First-principles data

With r²SCAN, we obtain for GeSi2 (Imma, No. 74) ((001) plane strained biaxially by -3%, remaining dimensions unchanged) a calculated band gap of 0.4 eV.

With MS0, we obtain for Hf2TaC3 (P-3m1) a formation energy of -0.8 eV per atom.

Calculations on Rh2V (Cmcm, No. 63) with LDA yield a density of states within about 0.2 eV of the Fermi level of 1.138 states/eV per atom.

With rVV10, we obtain for Hf6TeSe3 (Amm2, No. 38) a lowest optical phonon at the zone centre (negative if imaginary) of 64.91 cm⁻¹.

Calculations on SrBa2O3 (Cmcm, No. 63) (at 6 GPa) with TM yield a volume of 18 Å³ per atom.

With r²SCAN+D4, we obtain for Ba2OBrI (C2/m, No. 12) a formation energy of -2.7 eV per atom.

With r²SCAN, we obtain for Si3Sb4 (P6_3/m, No. 176) (remark: without LO-TO splitting) a highest zone-center phonon frequency of 345 cm⁻¹.

With r²SCAN+SOC, we obtain for Ti2Mg3 (R-3m, No. 166) a formation energy of 0.1 eV per atom.